Formula, Case, Functional, Remark, Minimum W–W bond length [Å], Maximum W–W bond length [Å], W–Cl bond length to the adsorbate [Å]
pristine tungsten (110) substrate, "surface W atom (bonded to 10 W, and to Cl of the adsorbate; level with the adsorbate-free surface's top heavy atom; one of 8 alike) beside reacted SnCl4 (split into Sn (on W) and 4 × Cl (on W)), at a coverage of 0.88/nm²", r²SCAN+rVV10, other products may be lower, 2.67, 3.19, 2.46